DFT results

* Ta3V7C6 (P-62m): PET-MAD-S 1.6 (machine-learned potential) volume 10.4 Å³/atom